compound; space group; system; method; remark; result
ordered Mg0.5Zn0.5Se; No. 115; Ta_i center, an ordered alloy; HSE06; "a lower state may be missing; this method missed its lab check on levels"; PL FWHM (300 K, hole capture, initial charge +1) 0.45 eV
HfO2; No. 29; C_O–C_O complex, charge +4, at a 4-fold site of O, C1 symmetry, local vibrational mode: the highest of 4, shared by the defect's C and C; r2SCAN; its lab check passed, but had no case like this; "ω_harm 1505 cm-1; harmonic wavenumber for ¹²C → ¹³C isotopic substitution at both C sites of the defect 1447 cm-1"
nitrogen vacancy with an added fluorine atom near the interface of Al2SiO5 deposited on GaN(0001); -; 1.5 Å into the GaN from interface 1, the Ga face, (0001), of GaN against Al2SiO5; HSE06; "one site in one model; a metastable level; its depth differs with its charge; this method missed its lab check"; E(+1/0) − E_V, with E_V of GaN 1.81 eV
monoclinic CoGe; C2/m; (001) top surface, current in that plane and perpendicular to [010], single crystal with fully diffuse surfaces; r2SCAN + a Boltzmann size-effect model; "not checked against measurements; its bulk resistivity comes from a calculation that missed its lab check"; "electrical resistivity as a 5 nm thin film at 295 K 71.9 μΩ cm; electrical resistivity as a 10 nm thin film at 295 K 60.3 μΩ cm; electrical resistivity as a 20 nm thin film at 295 K 54.6 μΩ cm"
a-In–Ga–Zn–O with cation ratio In:Ga:Zn = 10:1:1; -; "O atom (bonded to 3 In and 1 Zn; 2.63 Å from the defect) at an O vacancy holding one H (charge -1; as H on metal; the missing O was bonded to 4 In; nearest metals In at 1.7 Å, In at 1.9 Å, In at 2.6 Å, In at 2.6 Å and In at 4.0 Å)"; r2SCAN; "not checked against measurements; a learned potential made the glass; it may ionize in a larger cell; metals trap two of the electrons, and in HSE06 such forms are almost never as stable as charge +1; without the cell's charged background, about 0.2 eV higher per unit of positive charge; with the core hole its sign may differ"; "O 1s binding energy shift without final-state effects, relative to the O average in the defect-free film 0.04 eV; initial-state O 1s core-level binding energy shift relative to the same atom in the defect-free structure -0.39 eV"
clean Ru(0001) surface; -; band of the symmetric C-H stretch of CH3 bonded to C (2 modes per cell) at the reacting site before the step ZnEt* → Zn* + Et* (earlier: ZnEt2 dissociates at its bond to Et), 1.0 nm² cell; PBEsol; such values missed their lab check in r2SCAN+rVV10; harmonic vibrational frequency (intensity-weighted average) 2922 cm-1
glassy Ta2O5; -; reaction Ta-O + HBr → Ta-Br + H-O of one molecule with one Ta-O bond, at one 1.89 Å bond picked for a low transition state, with the attacked Ta bonded to 5 O, and the leaving O to 2 Ta at an angle of 160° to the bond; r2SCAN+rVV10; "this method missed its lab check on reaction energies; a learned potential made the glass; the search is unsure in glasses with a metal; the molecule splits at another bond first; the attacked bond doesn't fully break"; "Δ_rG at 25 °C and gas partial pressures of 1 bar each 0.79 eV; Δ_rG at 400 °C and gas partial pressures of 1 bar each 1.39 eV; Δ_rG at 900 °C and gas partial pressures of 1 bar each 2.17 eV"
amorphous GaZnO_x (Ga/Zn = 5/1); -; "Ga atom (bonded to 5 O; to 4 O without the defect; 3.48 Å from the defect) at an O vacancy (charge +2; the missing O was bonded to 3 Ga; nearest metals Ga at 1.8 Å, Ga at 1.9 Å, Ga at 2.6 Å, Ga at 3.2 Å and Ga at 3.3 Å)"; LAK on r2SCAN geometries; "such values missed their lab check; a learned potential made the glass; includes a lasting rearrangement of the glass"; ⁷¹Ga quadrupolar coupling constant C_Q -15.5 MHz
cubic SrTiO3 (Pm-3m) with Si on 6.25% of the Ti sites (1.0×10²¹ cm⁻³); -; periodic array of neutral dopants, at the undoped r2SCAN lattice, no spin-orbit coupling; r2SCAN; the same calculation in HSE06 missed its lab check; calculated doping-induced band gap change between the host-like band edges -0.030 eV
cubic Y2O3; No. 206; Ge_Y–Ge_Y complex, charge -1, spin 1/2, on the Y site with 6 O at a mean 2.28 Å and the Y site with 6 O at a mean 2.28 Å, about C1 symmetry; DD-PBE0 on HSE06 geometries; this charge is never the stable one; "summed spin population Σρ(Ge) 0.50 electrons; summed spin population Σρ(O) 0.48 electrons; summed spin population Σρ(Y) 0.02 electrons"
(101) surface of α-cristobalite SiO2 with 4.9 Q³ silanols/nm²; -; band of the Hf-N stretch of NH2 bonded to Hf and N (one mode per cell) at the reacting site after the step O-HfCl3* + N2H4 → O-HfCl2(NHNH2)* + HCl (earlier: HfCl4 binds at O-H and loses Cl as HCl), 1.6 nm² cell; PBEsol; "not checked against measurements; another conformer than in r2SCAN+rVV10; the product may have lower forms; less sure, as it couples to atoms that were held"; IR band intensity per simulation cell (electric field along the surface normal) 3.7 km/mol
fragmentation of surface-bound Si3H8 into SiH3SiH2 and SiH3 adsorbates on Si-terminated TaSi2(10-12) after preadsorption of 6.5 × 10¹⁴ I atoms/cm²; -; 1.53 nm² cell; RPBE//rev-vdW-DF2; "not checked against measurements; the surface itself rearranges; an adsorbed state may be short-lived; it may split as it lands; the layer rearranges into a higher form than its reference, and a lower one may exist; the search may have missed a lower arrangement of the layer"; ΔE of reaction with adsorbates at infinite separation 2.75 eV
luzonite Ga3AlAs4; P-43m; Pb on Ga's site, an ordered alloy; HSE06; "spin-orbit coupling matters here, and is left out; a charge may not be stable; this method missed its lab check"; "transition level ε(0/-) measured from the VBM 1.67 eV; transition level ε(0/-) measured down from the CBM 0.01 eV"
freestanding (-111)-oriented monoclinic ZrO2 (P21/c) thin film with a thickness of 6 cation layers; -; with 2 H2O taken up on each face, doped with 2 Y for Zr and 1 O vacancy per 44 Å² cell, dopants in the second cation layer; LDA on r2SCAN+rVV10 geometries; "not checked against measurements; sensitive to the arrangement of H"; doping-induced change in the vacuum level difference (dopant-side surface minus opposite surface) -0.39 eV
(100) ScF3 at the fivefold site; -; reaction Sc(CH3COO)2* + F* → Sc vacancy + ScF(CH3COO)2(g) at a top Sc atom (originally bonded to 5 F), 1.62 nm² cell; HSE06-D3(BJ)//r2SCAN+rVV10; "not checked against measurements; a state may be metastable; includes a rearrangement of the surface; the vacancy's form may be peculiar to r2SCAN+rVV10"; desorption energy of the volatile etch product 6.18 eV
layered hexagonal (held flat) Al0.75Sc0.25N with Mg on 2.08% of the cation sites and Hf on 2.08% of the cation sites; -; stress-free, one quasi-random Al34Sc12HfMgN48 cell; LDA; not checked against measurements; "a-axis lattice parameter 3.387 Å; cell parameter c 4.224 Å"
the aqueous equilibrium [Ce(C2O4)2(H2O)4]⁻ + C2O4²⁻ ⇌ [Ce(C2O4)3(H2O)2]³⁻ + 2 H2O; -; ligand, in any protonation state: oxalate; ωB97M-V/C-PCM//B3LYP-D4 with no outer waters; the same calculation in ωB97M-V/SMD missed its lab check; log K for binding at 25 °C 13.1
clean β-Si3N4(0001) slab; -; "C atom (bonded to 2 H, N and C; C-N 1.46 Å, C-C 1.53 Å; one of 3 alike) of intact adsorbed Zr(NEtMe)4, coverage 0.67 per nm²"; PBEsol ΔSCF on r2SCAN+rVV10 geometries; "not checked against measurements; the surface is metastable, as it has a lower form; partly dissociated, with a bond stretched by over 18%"; ΔE_B C 1s (ref. C bonded to 2 H, N and C in gaseous TEMAZ) 0.58 eV
a-In–Ga–Zn–O with cation ratio In:Ga:Zn = 3:2:1; -; "O atom (bonded to 1 In, 1 Ga and 1 Zn; 3.90 Å from the defect) at interstitial H (charge +1; as a hydroxyl; nearest metals In at 2.4 Å, In at 2.6 Å, Ga at 3.0 Å, In at 3.1 Å and In at 3.3 Å)"; HSE06 on r2SCAN geometries; "such values missed their lab check; a learned potential made the glass"; C_Q(¹⁷O) 4.58 MHz
zinc-blende GaAs; F-43m; N on As's site next to interstitial H, charge 0, C3v symmetry, local vibrational mode: the 2nd highest of 4, a bend or wag of H across its bond to N, 2-fold degenerate; r2SCAN; -; "ω_harm 966 cm-1; harmonic wavenumber for a supercell of 64 lattice sites with single-k-point sampling 965 cm-1; harmonic wavenumber with deuterium substituted for the hydrogen atom of the defect 705 cm-1; harmonic LVM frequency (defect nitrogen as ¹⁵N instead of ¹⁴N) 964 cm-1"
dissociation of adsorbed CH3CH2OH to adsorbed CH3CH2O and H on Ir(111) with 3.1 preadsorbed acetylacetonate ligands per nm²; -; 1.61 nm² cell, acac: acetylacetonate; harmonic transition-state theory on r2SCAN+rVV10//rev-vdW-DF2; "the same calculation in rev-vdW-DF2 missed its lab check on clean surfaces' barriers; the layer has a lower arrangement that the search missed; the layer rearranges into a lower form than its reference; the search may have missed a lower arrangement of the layer; any barrier to entering the layer is left out"; log10 of the reactive uptake coefficient at 300 °C, excluding site blocking by the layer -4.4
amorphous GaZnO_x (Ga/Zn = 2/1); -; "O atom (bonded to 1 Ga and 3 Zn; to 1 Ga and 2 Zn without the defect; 2.69 Å from the defect) at interstitial H (charge -1; as H on metal; nearest metals Ga at 1.6 Å, Zn at 1.8 Å, Ga at 2.9 Å, Ga at 3.2 Å and Zn at 3.2 Å)"; LAK on r2SCAN geometries; "such values missed their lab check; a learned potential made the glass; usually not the lowest form at this charge; the sign means little, as η is near 1"; C_Q(¹⁷O) 3.37 MHz
zinc-blende InSb; No. 216; Li_In center, with the pure elements as reservoirs; rev-vdW-DF2 with HSE06 band edges; "an unsure finite-size correction; not checked against measurements"; "energy of defect formation with the Fermi level at the gap centre 0.48 eV; favoured charge state with the Fermi energy at the middle of the band gap -2 e"
F-43m SiGe containing 2.2×10²⁰ cm⁻³ of N_Ge defects (0.926% of Ge sites); -; ordered alloy, periodic array of neutral dopants, at the undoped r2SCAN lattice, a competing form, site symmetry -43m; r2SCAN; not checked against measurements; "excess energy over the preferred structure with the dopant on a site of 3m symmetry 0.42 eV; average N nearest-neighbor distance 2.038 Å; displacement of the N atom from its ideal lattice site 0.00 Å"